clean (0001) surface of cobalt, reaction CCTBA → C12H9Co2O6* + H* (by C-H scission; CCTBA = dicobalt hexacarbonyl tert-butylacetylene), 1.47 nm² cell
functional: optB88-vdW//r2SCAN+rVV10
remark: r2SCAN+rVV10 missed its lab check on barriers
E<sub>a</sub> from the adsorbed state: 0.24 eV
transition-state level, with the zero of energy at the separated reactants: -3.77 eV

β-Si3N4(0001) with 6.0 OH and 6.0 NH per nm², carrying the product of Mo(cht)(CO)3 → Mo(cht)(CO)2* + CO, reaction Mo(cht)(CO)2* + H2 → Mo(cht)(CO)2(H2) (which leaves the surface), 1.50 nm² cell, gas at 10 Pa
functional: transition-state theory on ωB97M-V//r2SCAN+rVV10
remark: not checked against measurements; the precursor's own reaction is doubtful; the slab has a lower form
Arrhenius activation energy of the reaction from the adsorbed state at 250 °C: 0.66 eV
common logarithm of the forward reaction rate coefficient (per second, from the adsorbed state) at 250 °C: 5.2
log10 of the rate constant of the reverse reaction in s⁻¹ at 250 °C: 7.3
Arrhenius activation energy for desorption of the gaseous product at 250 °C: 0.63 eV
log10[k<sub>des</sub>(product) (s⁻¹)] at 250 °C: 11.8
log10 of the reactive sticking probability at 250 °C: -7.5

non-crystalline HfO<sub>2</sub> with 6.7 surface OH groups per square nanometer, reaction [C3H3N2]H* + Hf(NMe2)4 → [C3H3N2]Hf(NMe2)3* + HNMe2 (Hf(NMe2)4 = tetrakis(dimethylamido)hafnium) at a full inhibitor layer of imidazole (bound by imidazole + OH* → C3H3N2* + H2O; 3.3 per nm²), less one molecule per cell,, 1.19 nm² cell
functional: ωB97M-V//r2SCAN+rVV10
remark: not checked against measurements; one patch of a glass that a learned potential made; other bonds change too
reaction energy from the separated reactants to the adsorbed products: -2.44 eV
reaction energy between isolated reactants and isolated products: -2.00 eV

clean (110) surface of molybdenum, reaction Mo(CO)6 → Mo(CO)5* + CO* at a full inhibitor layer of N,N-dimethylaniline (bound by PhNMe2 → C8H10N* + ½ H2; 2.0 per nm²), 1.54 nm² cell, gas at 10 Pa
functional: transition-state theory on r2SCAN+rVV10
remark: not checked against measurements; from a constrained structure, not a true saddle; other bonds change too; with estimated vibrations
log10 of the net turnover frequency in s⁻¹ at 150 °C, neglecting competing reactions: 0.9
log10 of the net turnover frequency in s⁻¹ at 250 °C, neglecting competing reactions: 0.1
log10 of the net turnover frequency in s⁻¹ at 350 °C, neglecting competing reactions: -0.5

non-crystalline SiO<sub>2</sub> with 4.1 surface OH groups per square nanometer, bis(ethylcyclopentadienyl)ruthenium adsorbed on a full inhibitor layer of (dimethylamino)dimethyl(octyl)silane (bound by SiMe2(nOct)(NMe2) + H* → SiC10H23* + C2H7N; 2.8 per nm²), less one molecule per cell,, 1.45 nm² cell, gas at 10 Pa
functional: transition-state theory on ωB97M-V//r2SCAN+rVV10
remark: not checked against measurements; a better pose may have been missed; one patch of a glass that a learned potential made; the reference layer relaxed to a lower form; the slab has a lower form; with estimated vibrations
common logarithm of the fraction of sites occupied by the intact molecule at equilibrium at 250 °C, disregarding reactions: -5.7

F-terminated amorphous Al<sub>2</sub>O<sub>3</sub> (7.2 F nm⁻²), reaction Ru(tmm)(CO)3 → Ru(tmm)(CO)2* + CO (Ru(tmm)(CO)3 = tricarbonyl(trimethylenemethane)ruthenium) at a full inhibitor layer of aniline (bound by aniline → aniline*; 0.9 per nm²), 1.11 nm² cell
functional: optB88-vdW//r2SCAN+rVV10
remark: not checked against measurements; an unconfirmed saddle; one patch of a glass that a learned potential made; the slab has a lower form
transition-state level, with the zero of energy at the separated reactants: 0.92 eV
E<sub>a</sub> from the adsorbed state: 1.80 eV
TS energy on the inhibited surface relative to that on the uninhibited surface, each at its best site: 0.55 eV

amorphous Si2N2O with 1.7 NH2, 3.4 OH and 3.4 NH per nm², reaction O-[C3H9Si]* + Hf(NMe2)4 → O-Hf(NMe2)3* + [C3H9Si]NMe2 (Hf(NMe2)4 = tetrakis(dimethylamido)hafnium) at a full inhibitor layer of (dimethylamino)trimethylsilane (bound by SiMe3(NMe2) + H* → SiC3H9* + C2H7N; 2.5 per nm²), 1.18 nm² cell
functional: r2SCAN+rVV10
remark: an unconfirmed saddle; one patch of a glass that a learned potential made; the slab has a lower form
Si–N distance between the reacting atoms in the transition state: 2.53 Å
Hf–O distance between the reacting atoms in the transition state: 3.94 Å
Si–O distance between the reacting atoms in the transition state: 1.77 Å
Hf–N distance between the reacting atoms in the transition state: 2.15 Å

pristine TiN(100), reaction [C2H5S]* + Mo(CO)6 → [C2H5S]Mo(CO)5* + CO at a full inhibitor layer of ethanethiol (bound by EtSH → C2H5S* + ½ H2; 5.0 per nm²), less one molecule per cell,, 1.78 nm² cell, gas at 10 Pa
functional: transition-state theory on optB88-vdW//r2SCAN+rVV10
remark: not checked against measurements; with estimated vibrations
Arrhenius activation energy of the reaction from the adsorbed state at 250 °C: 1.02 eV
common logarithm of the forward reaction rate coefficient (per second, from the adsorbed state) at 250 °C: 3.2
log10 of the reactive sticking probability at 250 °C: -8.3